With B3PW91, we obtain for CTe2 (P42/mnm) (at 1 GPa) a calculated E$_g$^dir of 2.537 eV.